transition-state theory on rev-vdW-DF2//r²SCAN+rVV10 gives the reaction EtOH → C2H5O* + H* (by C-H scission; EtOH = ethanol) on bare Mo(110) (1.12 nm² cell, gas at 10 Pa) (remark: this method missed its lab check on sticking probabilities; assumes that the H is carried off; with estimated vibrations) a log10 of the net rate per site in s⁻¹ at 150 °C, for this reaction in the absence of competing ones of 4.4, a log10 of the net rate per site in s⁻¹ at 250 °C, for this reaction in the absence of competing ones of 3.9, a log10 of the net rate per site in s⁻¹ at 350 °C, for this reaction in the absence of competing ones of 3.4 and a log10 of the net rate per site in s⁻¹ at 450 °C, for this reaction in the absence of competing ones of 3.1.
transition-state theory on ωB97M-V//r²SCAN+rVV10 gives the reaction Hthd → thd* + H* (by O-H scission, opening one of the surface's Si-N bonds; Hthd = 2,2,6,6-tetramethyl-3,5-heptanedione (enol)) on amorphous Si3N4 with 4.3 NH2 and 4.3 NH per nm² (2.33 nm² cell, gas at 10 Pa) (remark: r2SCAN+rVV10 missed its lab check on sticking probabilities; its edge-sharing tetrahedra may be unusually reactive; one patch of a glass that a learned potential made; the product can fall back, so it assumes a further step that takes 1 s; the slab has a lower form; with estimated vibrations) a log10 of the net rate per site in s⁻¹ at 150 °C, for this reaction in the absence of competing ones of -7.1, a log10 of the net rate per site in s⁻¹ at 250 °C, for this reaction in the absence of competing ones of -8.7, a log10 of the net rate per site in s⁻¹ at 350 °C, for this reaction in the absence of competing ones of -9.8 and a log10 of the net rate per site in s⁻¹ at 450 °C, for this reaction in the absence of competing ones of -10.5.
transition-state theory on rev-vdW-DF2//r²SCAN+rVV10 gives the reaction O-H* + SiH3(nBu) → O-SiH2(nBu)* + H2 (SiH3(nBu) = butylsilane) on amorphous SiO2 with 4.1 OH/nm² (A = 1.45 nm², P = 10 Pa) (remark: this method missed its lab check on sticking probabilities; one patch of a glass that a learned potential made; the slab has a lower form) a log10 of the net rate per site in s⁻¹ at 150 °C, for this reaction in the absence of competing ones of -10.8, a log10 of the net rate per site in s⁻¹ at 250 °C, for this reaction in the absence of competing ones of -9.1, a log10 of the net rate per site in s⁻¹ at 350 °C, for this reaction in the absence of competing ones of -8.0 and a log10 of the net rate per site in s⁻¹ at 450 °C, for this reaction in the absence of competing ones of -7.1.
transition-state theory on optB88-vdW//r²SCAN+rVV10 gives the reaction HfCp(NMe2)3 → C11H22HfN3* + H* (by C-H scission; HfCp(NMe2)3 = (cyclopentadienyl)tris(dimethylamido)hafnium) at a full inhibitor layer of trichloro(propyl)silane (bound by Si(nPr)Cl3 → SiC3H7* + 3 Cl*; 1.3 per nm²) on clean (110) surface of tungsten (A = 1.48 nm², P = 10 Pa) (remark: not checked against measurements; assumes that the H is carried off; the inhibitors move aside, over an unknown barrier; with estimated vibrations) a log10 of the net rate per site in s⁻¹ at 150 °C, for this reaction in the absence of competing ones of 0.0, a log10 of the net rate per site in s⁻¹ at 250 °C, for this reaction in the absence of competing ones of -1.4 and a log10 of the net rate per site in s⁻¹ at 350 °C, for this reaction in the absence of competing ones of -2.3.
transition-state theory on HSE06-D3(BJ)//r²SCAN+rVV10 gives the reaction O-H* + MoCl5 → O-MoCl4* + HCl at a full inhibitor layer of butanethiol (bound by BuSH + OH* → C4H9S* + H2O; 3.3 per nm²), less one molecule per cell, on amorphous HfO2 with 6.7 OH/nm² (A = 1.19 nm², P = 10 Pa) (remark: not checked against measurements; one patch of a glass that a learned potential made; with estimated vibrations) a log10 of the net rate per site in s⁻¹ at 250 °C, for this reaction in the absence of competing ones of 4.1, a log10 of the net rate per site in s⁻¹ at 400 °C, for this reaction in the absence of competing ones of 4.1 and a log10 of the net rate per site in s⁻¹ at 550 °C, for this reaction in the absence of competing ones of 4.0.
transition-state theory on HSE06-D3(BJ)//r²SCAN+rVV10 predicts that the reaction SiMe2(NMe2)2 → SiC6H18N2(H)* (in which the surface's O-H bond parts, with what it took from the surface in brackets; SiMe2(NMe2)2 = bis(dimethylamino)dimethylsilane) on amorphous Ta2O5 with 4.7 OH/nm² (A = 1.27 nm², P = 10 Pa) (remark: r2SCAN+rVV10 missed its lab check on sticking probabilities; no saddle was found; one patch of a glass that a learned potential made; the product can fall back, so it assumes a further step that takes 1 s; the slab has a lower form) has a log10 of the net rate per site in s⁻¹ at 150 °C, for this reaction in the absence of competing ones of 3.6, a log10 of the net rate per site in s⁻¹ at 250 °C, for this reaction in the absence of competing ones of 0.2, a log10 of the net rate per site in s⁻¹ at 350 °C, for this reaction in the absence of competing ones of -2.2 and a log10 of the net rate per site in s⁻¹ at 450 °C, for this reaction in the absence of competing ones of -3.9.
transition-state theory on rev-vdW-DF2//r²SCAN+rVV10 predicts that the reaction HfCp2Me2 → Hf(C5H5)2Me* + Me* (HfCp2Me2 = bis(cyclopentadienyl)dimethylhafnium) on hydroxylated m-ZrO2(-111) surface (4.5 bridging OH/nm²) (A = 1.33 nm², P = 10 Pa) (remark: this method missed its lab check on sticking probabilities; a lower path may exist; includes a rearrangement of the surface; the product can fall back, so it assumes a further step that takes 1 s; with estimated vibrations) has a log10 of the net rate per site in s⁻¹ at 150 °C, for this reaction in the absence of competing ones of -3.9, a log10 of the net rate per site in s⁻¹ at 250 °C, for this reaction in the absence of competing ones of -6.1, a log10 of the net rate per site in s⁻¹ at 350 °C, for this reaction in the absence of competing ones of -7.6 and a log10 of the net rate per site in s⁻¹ at 450 °C, for this reaction in the absence of competing ones of -8.6.
transition-state theory on r²SCAN+rVV10 predicts that the reaction [C2H3O2]* + Hf(OtBu)4 → OtBu* + [C2H3O2]Hf(OtBu)3* (Hf(OtBu)4 = tetrakis(tert-butoxo)hafnium) at a full inhibitor layer of acetic acid (bound by AcOH → C2H3O2* + ½ H2; 7.6 per nm²) on bare Ru(0001) (1.57 nm² cell, gas at 10 Pa) (remark: not checked against measurements; a surface atom is drawn up, over an unknown barrier; from a constrained structure, not a true saddle; the final products' energy is unknown; with estimated vibrations) has a log10 of the net rate per site in s⁻¹ at 150 °C, for this reaction in the absence of competing ones of -78.5, a log10 of the net rate per site in s⁻¹ at 250 °C, for this reaction in the absence of competing ones of -64.5 and a log10 of the net rate per site in s⁻¹ at 350 °C, for this reaction in the absence of competing ones of -55.0.
transition-state theory on rev-vdW-DF2//r²SCAN+rVV10 gives the reaction AsH3 → AsH2* + H* on amorphous Al2O3 with 7.2 OH/nm² (A = 1.11 nm², P = 10 Pa) (remark: this method missed its lab check on sticking probabilities; one patch of a glass that a learned potential made; the product can fall back, so it assumes a further step that takes 1 s; the slab has a lower form; with estimated vibrations) a log10 of the net rate per site in s⁻¹ at 150 °C, for this reaction in the absence of competing ones of -28.0, a log10 of the net rate per site in s⁻¹ at 250 °C, for this reaction in the absence of competing ones of -24.8, a log10 of the net rate per site in s⁻¹ at 350 °C, for this reaction in the absence of competing ones of -22.6 and a log10 of the net rate per site in s⁻¹ at 450 °C, for this reaction in the absence of competing ones of -21.0.
transition-state theory on optB88-vdW//r²SCAN+rVV10 gives the reaction MoCl5 → MoCl4* + Cl* at a full inhibitor layer of acetic acid (bound by AcOH → C2H3O2* + H*; 3.2 per nm²) on clean (001) surface of C54-TiSi2 (A = 1.57 nm², P = 10 Pa) (remark: not checked against measurements; an unconfirmed saddle; other bonds change too; the slab has a lower form; with estimated vibrations) a log10 of the net rate per site in s⁻¹ at 250 °C, for this reaction in the absence of competing ones of 4.1, a log10 of the net rate per site in s⁻¹ at 400 °C, for this reaction in the absence of competing ones of 4.1 and a log10 of the net rate per site in s⁻¹ at 550 °C, for this reaction in the absence of competing ones of 3.8.
transition-state theory on HSE06-D3(BJ)//r²SCAN+rVV10 gives the reaction O-H* + Hf(NMe2)4 → O-Hf(NMe2)3* + HNMe2 (Hf(NMe2)4 = tetrakis(dimethylamido)hafnium) on OH-terminated a-MoO3 (4.1 OH/nm²) as a model for molybdenum native oxide (A = 1.46 nm², P = 10 Pa) (remark: r2SCAN+rVV10 missed its lab check on sticking probabilities; a structure isn't fully relaxed; an electron probably moves on adsorption; an upper limit; its electronic state is in doubt; no saddle was found; one patch of a glass that a learned potential made; the path was followed in a higher electronic state) a log10 of the net rate per site in s⁻¹ at 150 °C, for this reaction in the absence of competing ones of 4.1, a log10 of the net rate per site in s⁻¹ at 250 °C, for this reaction in the absence of competing ones of 4.1, a log10 of the net rate per site in s⁻¹ at 350 °C, for this reaction in the absence of competing ones of 4.0 and a log10 of the net rate per site in s⁻¹ at 450 °C, for this reaction in the absence of competing ones of 4.0.
transition-state theory on rev-vdW-DF2//r²SCAN+rVV10 predicts that the reaction Mo(MeCp)(CO)2(NO) → C8H6MoNO3* + H* (by C-H scission; Mo(MeCp)(CO)2(NO) = dicarbonyl(methylcyclopentadienyl)(nitrosyl)molybdenum) on clean (111) surface of copper (A = 0.88 nm², P = 10 Pa) (remark: this method missed its lab check on sticking probabilities; a lower path may exist; assumes that the H is carried off; with estimated vibrations) has a log10 of the net rate per site in s⁻¹ at 150 °C, for this reaction in the absence of competing ones of -11.1, a log10 of the net rate per site in s⁻¹ at 250 °C, for this reaction in the absence of competing ones of -9.4, a log10 of the net rate per site in s⁻¹ at 350 °C, for this reaction in the absence of competing ones of -8.1 and a log10 of the net rate per site in s⁻¹ at 450 °C, for this reaction in the absence of competing ones of -7.2.
transition-state theory on optB88-vdW//r²SCAN+rVV10 predicts that the reaction Ru(EtCp)2 → C14H17Ru* + H* (by C-H scission, on the surface's metal atoms; Ru(EtCp)2 = bis(ethylcyclopentadienyl)ruthenium) at a full inhibitor layer of butanethiol (bound by BuSH → C4H9S* + ½ H2; 5.6 per nm²), less one molecule per cell, on bare TiN(100) surface (A = 1.78 nm², P = 10 Pa) (remark: not checked against measurements; from a constrained structure, not a true saddle; the final products' energy is unknown; the inhibitors move aside, over an unknown barrier; the reference layer relaxed to a lower form; with estimated vibrations) has a log10 of the net rate per site in s⁻¹ at 150 °C, for this reaction in the absence of competing ones of -25.1, a log10 of the net rate per site in s⁻¹ at 250 °C, for this reaction in the absence of competing ones of -20.5 and a log10 of the net rate per site in s⁻¹ at 350 °C, for this reaction in the absence of competing ones of -17.3.
transition-state theory on rev-vdW-DF2//r²SCAN+rVV10 predicts that the reaction OH* + BuSH → SBu* + H2O (BuSH = butanethiol) on GaN(0001), with OH on three in four of the top Ga atoms and H2O on the rest (1.05 nm² cell, gas at 10 Pa) (remark: this method missed its lab check on sticking probabilities; a lower path may exist; other bonds change too; the polar slab has an unscreened field; the slab has a lower form) has a log10 of the net rate per site in s⁻¹ at 150 °C, for this reaction in the absence of competing ones of -9.2, a log10 of the net rate per site in s⁻¹ at 250 °C, for this reaction in the absence of competing ones of -8.0, a log10 of the net rate per site in s⁻¹ at 350 °C, for this reaction in the absence of competing ones of -7.1 and a log10 of the net rate per site in s⁻¹ at 450 °C, for this reaction in the absence of competing ones of -6.5.
transition-state theory on ωB97M-V//r²SCAN+rVV10 gives the reaction SiCl4 → SiCl3* + Cl* (opening one of the surface's Si-Si bonds) on H/Si(100)-(2×1) at one H per dimer atom (A = 1.18 nm², P = 10 Pa) (remark: r2SCAN+rVV10 missed its lab check on sticking probabilities; other bonds change too; with estimated vibrations) a log10 of the net rate per site in s⁻¹ at 150 °C, for this reaction in the absence of competing ones of -23.7, a log10 of the net rate per site in s⁻¹ at 250 °C, for this reaction in the absence of competing ones of -19.1, a log10 of the net rate per site in s⁻¹ at 350 °C, for this reaction in the absence of competing ones of -16.0 and a log10 of the net rate per site in s⁻¹ at 450 °C, for this reaction in the absence of competing ones of -13.7.
transition-state theory on HSE06-D3(BJ)//r²SCAN+rVV10 gives the reaction [C2H3O2]* + MoO2Cl2 → Cl* + [C2H3O2]MoO2Cl* at a full inhibitor layer of acetic acid (bound by AcOH + OH* → C2H3O2* + H2O; 5.7 per nm²), less one molecule per cell, on wurtzite CoO(0001) with 5.7 bridging OH per nm² (a model of native cobalt oxide) (A = 1.40 nm², P = 10 Pa) (remark: not checked against measurements; from a constrained structure, not a true saddle; the product can fall back, so it assumes a further step that takes 1 s; with estimated vibrations) a log10 of the net rate per site in s⁻¹ at 250 °C, for this reaction in the absence of competing ones of -8.3, a log10 of the net rate per site in s⁻¹ at 400 °C, for this reaction in the absence of competing ones of -6.6 and a log10 of the net rate per site in s⁻¹ at 550 °C, for this reaction in the absence of competing ones of -7.5.
transition-state theory on rev-vdW-DF2//r²SCAN+rVV10 gives the reaction Hf(NMe2)4 → Hf(NMe2)3* + NMe2* (Hf(NMe2)4 = tetrakis(dimethylamido)hafnium) at a full inhibitor layer of acetic acid (bound by AcOH → C2H3O2* + ½ H2; 6.8 per nm²) on clean (0001) surface of cobalt (A = 1.47 nm², P = 10 Pa) (remark: not checked against measurements; a structure isn't fully relaxed; from a constrained structure, not a true saddle; the final products' energy is unknown; the inhibitors move aside, over an unknown barrier; with estimated vibrations) a log10 of the net rate per site in s⁻¹ at 150 °C, for this reaction in the absence of competing ones of -43.1, a log10 of the net rate per site in s⁻¹ at 250 °C, for this reaction in the absence of competing ones of -35.9 and a log10 of the net rate per site in s⁻¹ at 350 °C, for this reaction in the absence of competing ones of -31.0.
transition-state theory on r²SCAN+rVV10 gives the reaction Ru(tmm)(CO)3 → Ru(tmm)(CO)2* + CO (Ru(tmm)(CO)3 = tricarbonyl(trimethylenemethane)ruthenium) at a full inhibitor layer of bis(dimethylamino)dimethylsilane (bound by SiMe2(NMe2)2 + H* → SiC4H12N* + C2H7N; 1.9 per nm²), less one molecule per cell, on disordered RuO2/Ru(0001) with 3.8 OH nm⁻², a stand-in for ruthenium's native oxide (A = 1.57 nm², P = 10 Pa) (remark: not checked against measurements; an unconfirmed saddle; one patch of a glass that a learned potential made; with estimated vibrations) a log10 of the net rate per site in s⁻¹ at 150 °C, for this reaction in the absence of competing ones of -11.0, a log10 of the net rate per site in s⁻¹ at 250 °C, for this reaction in the absence of competing ones of -9.2 and a log10 of the net rate per site in s⁻¹ at 350 °C, for this reaction in the absence of competing ones of -7.9.
transition-state theory on HSE06-D3(BJ)//r²SCAN+rVV10 predicts that the reaction O-H* + HfCl4 → O-HfCl3* + HCl at a full inhibitor layer of (dimethylamino)trimethylsilane (bound by SiMe3(NMe2) + H* → SiC3H9* + C2H7N; 2.7 per nm²) on amorphous WO3 slab with a surface OH density of 4.1 per nm², modeling the native oxide on tungsten (A = 1.46 nm², P = 10 Pa) (remark: not checked against measurements; from a constrained structure, not a true saddle; one patch of a glass that a learned potential made; the true top may be higher; with estimated vibrations) has a log10 of the net rate per site in s⁻¹ at 150 °C, for this reaction in the absence of competing ones of -16.9, a log10 of the net rate per site in s⁻¹ at 250 °C, for this reaction in the absence of competing ones of -13.8 and a log10 of the net rate per site in s⁻¹ at 350 °C, for this reaction in the absence of competing ones of -11.7.